compound  case  functional  remark  initial-state O 1s core-level shift (CLS) from the mean O binding energy in the defect-free film [eV]  initial-state ΔBE(O 1s) vs. the same atom without the defect [eV]
amorphous InGaZnO4 (cooled at 3 K/ps)  O atom (bonded to 3 In; to 3 In and 1 Zn without the defect; 2.19 Å from the defect) at an O vacancy (charge +2; the missing O was bonded to 2 In, 1 Ga and 1 Zn; nearest metals In at 2.0 Å, Zn at 2.1 Å, Ga at 2.3 Å, In at 2.8 Å and In at 2.8 Å)  r²SCAN  not checked against measurements; a learned potential made the glass; includes a lasting rearrangement of the glass; without the cell's charged background, about 0.2 eV higher per unit of positive charge; with the core hole its sign may differ  0.23  0.08